Calculated properties

Formula  Space group  System  Method  Remark  Result
orthorhombic RhHf$_3$B$_5$  No. 63  -  r²SCAN  the magnetic order is undecided  largest atomic moment 0.30 μB; magnetisation 0.05 T; size of the spin polarisation at Fermi level 1 %; lead of parallel spins over the best other order -0.1 meV per magnetic atom
La4Sn3  I-43d  -  r²SCAN  -  theoretical band gap 0.00 eV
orthorhombic Cu$_3$OCl  No. 67  O vacancy defect (Vac$_{O}$)  the study of a defect in HSE06 (with r2SCAN+rVV10's lattice and size correction)  -  defect's acceptor level by HSE06, above the valence-band top 2.13 eV; distance of the O vacancy's deepest level from a band edge, by HSE06 0.15 eV
trigonal Rh$_3$Ni$_6$Sb$_7$Te$_5$  No. 157  -  r²SCAN  -  volume 21.1 Å³/atom